DFT results

When Cu₃Rh₂ (R3̄m) (under biaxial strain of +1% in the (0001) plane) is calculated with PBEsol, the minimum optical phonon frequency ω_min at the Γ point (imaginary modes negative) is 73.73 cm⁻¹.

When BaPtZn₂ (R3̄m) is calculated with r2SCAN, the N(E) within ~0.2 eV of EF is 0.505 states/eV per atom and the Fermi-surface average of vF is 5.377 10⁵ m/s.